Simulation summary

Q: What does r2SCAN give for a-In-Ga-Zn-O (In:Ga:Zn = 5:1:6) containing an Cl_i defect (charge -1, as a chloride ion, with Cl bonded to Zn at 2.32 Å, Zn at 2.38 Å, In at 2.97 Å) (remark: a learned potential made the glass)?
A: The highest harmonic wavenumber of the defect with the host atoms frozen is 284 1/cm and the Bader charge q_Bader of that Cl is -0.68 e.

Q: What does r2SCAN give for interstitial O in amorphous In-Zn oxide (In:Zn = 1:3) (charge -2, as an oxide ion, with O bonded to Zn at 2.04 Å, In at 2.10 Å, Zn at 2.15 Å, In at 2.16 Å) (remark: a learned potential made the glass)?
A: The highest harmonic wavenumber of the defect with the host atoms frozen is 506 1/cm and the Bader charge q_Bader of that O is -1.27 e.

Task: estimate the r2SCAN result for substitutional F on the O site in amorphous Ga-Zn-O (Ga:Zn = 1:1) (+1 charge state, F as fluoride coordinated to one Ga (1.99 Å) and two Zn (2.08, 2.22 Å)) (remark: a learned potential made the glass).
Answer: highest harmonic wavenumber of the defect with the host atoms frozen 348 1/cm and Bader charge q_Bader of that F -0.79 e

Task: estimate the r2SCAN result for the O-site F dopant in amorphous InGaZnO (In/Ga/Zn = 2/1/1) (charge +1, as a fluoride ion, with F bonded to Zn at 2.09 Å, Zn at 2.11 Å, In at 2.17 Å, In at 2.27 Å) (remark: a learned potential made the glass).
Answer: highest harmonic wavenumber of the defect with the host atoms frozen 400 1/cm and Bader charge q_Bader of that F -0.80 e

Q: What does r2SCAN give for N_O in a-InGaZnO4 (charge -1, as a nitride ion, with N bonded to Ga at 1.90 Å, Zn at 1.99 Å, In at 2.12 Å, In at 2.22 Å) (remark: a learned potential made the glass)?
A: The highest harmonic wavenumber of the defect with the host atoms frozen is 718 1/cm and the Bader charge q_Bader of that N is -1.56 e.

Task: estimate the r2SCAN result for the O-site N dopant in amorphous InGaZnO (In/Ga/Zn = 2/1/2) (defect charge -1, nitride anion with one Zn–N bond of 1.95 Å and three In–N bonds of 2.05, 2.13 and 2.14 Å) (remark: a learned potential made the glass).
Answer: highest harmonic wavenumber of the defect with the host atoms frozen 694 1/cm and Bader charge q_Bader of that N -1.52 e

Task: estimate the r2SCAN result for the O-site F dopant in amorphous InGaZnO (In/Ga/Zn = 1/3/2) (charge -1, as a fluoride ion, with two electrons trapped near it, with F bonded to Ga at 1.89 Å, Ga at 2.30 Å) (remark: a learned potential made the glass; the ion has left its site, so it's more like an interstitial near a neutral vacancy).
Answer: highest harmonic wavenumber of the defect with the host atoms frozen 442 1/cm and Bader charge q_Bader of that F -0.80 e

Task: estimate the r2SCAN result for the O-site F dopant in amorphous InGaZnO (In/Ga/Zn = 1/1/2) (charge -1, as a fluoride ion, with two electrons trapped near it, with F bonded to Zn at 2.09 Å, Zn at 2.09 Å, In at 2.38 Å) (remark: a learned potential made the glass; in a larger cell the conduction band may take its electrons).
Answer: highest harmonic wavenumber of the defect with the host atoms frozen 324 1/cm and Bader charge q_Bader of that F -0.82 e

Q: What does r2SCAN give for one added water molecule (whole or as two hydroxyls) in amorphous Ga-Zn oxide (Ga:Zn = 1:5) (charge 0, as two hydroxyls, with O bonded to Zn at 2.01 Å, Zn at 2.05 Å, Zn at 2.09 Å, and O bonded to Ga at 1.94 Å, Zn at 2.07 Å, Zn at 2.12 Å) (remark: a learned potential made the glass)?
A: The highest harmonic wavenumber of the defect with the host atoms frozen is 3279 1/cm and the mean Bader atomic charge Q_B of the specified O atoms is -1.31 e.

Task: estimate the r2SCAN result for substitutional F on the O site in amorphous In-Ga-O (In:Ga = 2:1) (+1 charge state, F as fluoride coordinated to Ga (1.97 Å) and In (2.28 Å)) (remark: a learned potential made the glass).
Answer: highest harmonic wavenumber of the defect with the host atoms frozen 370 1/cm and Bader charge q_Bader of that F -0.80 e

Q: What does r2SCAN give for the O-site F dopant in amorphous InGaZnO (In/Ga/Zn = 1/3/6) (charge -1, as a fluoride ion, with two electrons trapped near it, with F bonded to Ga at 1.92 Å, Zn at 2.18 Å, Zn at 2.33 Å, Zn at 2.34 Å) (remark: a learned potential made the glass; in a larger cell the conduction band may take its electrons)?
A: The highest harmonic wavenumber of the defect with the host atoms frozen is 372 1/cm and the Bader charge q_Bader of that F is -0.81 e.

Q: What does r2SCAN give for F on O's site in amorphous In-Zn oxide (In:Zn = 1:5) (charge +1, as a fluoride ion, with F bonded to Zn at 2.03 Å, In at 2.19 Å, In at 2.48 Å) (remark: a learned potential made the glass)?
A: The highest harmonic wavenumber of the defect with the host atoms frozen is 379 1/cm and the Bader charge q_Bader of that F is -0.80 e.

Task: estimate the r2SCAN result for the O-site Cl dopant in amorphous InGaZnO (In/Ga/Zn = 2/3/1) (charge +1, as a chloride ion, with Cl bonded to Ga at 2.27 Å, Zn at 2.40 Å, In at 2.62 Å) (remark: a learned potential made the glass).
Answer: highest harmonic wavenumber of the defect with the host atoms frozen 357 1/cm and Bader charge q_Bader of that Cl -0.63 e

Q: What does r2SCAN give for substitutional Cl on the O site in amorphous In-Zn-O (In:Zn = 2:1) (charge +1, as a chloride ion, with Cl bonded to In at 2.56 Å, In at 2.58 Å, In at 2.64 Å, In at 2.85 Å) (remark: a learned potential made the glass)?
A: The highest harmonic wavenumber of the defect with the host atoms frozen is 289 1/cm and the Bader charge q_Bader of that Cl is -0.64 e.

Task: estimate the r2SCAN result for N on O's site in amorphous In-Ga-Zn oxide (In:Ga:Zn = 2:1:3) (charge -1, as a nitride ion, with N bonded to Zn at 2.01 Å, In at 2.10 Å, In at 2.15 Å, In at 2.31 Å) (remark: a learned potential made the glass).
Answer: highest harmonic wavenumber of the defect with the host atoms frozen 607 1/cm and Bader charge q_Bader of that N -1.47 e

Task: estimate the r2SCAN result for F on O's site in amorphous In2O3 (charge +1, as a fluoride ion, with F bonded to In at 2.12 Å, In at 2.17 Å, In at 2.31 Å) (remark: a learned potential made the glass).
Answer: highest harmonic wavenumber of the defect with the host atoms frozen 425 1/cm and Bader charge q_Bader of that F -0.79 e